First-principles data

Compound; Symmetry; Functional; Remark; Result
Sn6Ge2Te3Se5; I4/mmm; PET-OMAD-S (machine-learned potential); doubtful: the cell and its end members may not have kept one structure; mixing enthalpy with respect to P4/mmm Sn₃GeTe₄ and P4/mmm Sn₃GeSe₄ 13.79 meV atom⁻¹
ordered Ta₀.₉₃₇₅Nb₀.₀₆₂₅; Cmmm; DFT (r2SCAN); -; near-Fermi-level density of states (DOS, window half-width ≈ 0.4 eV) 1.302 states/eV per atom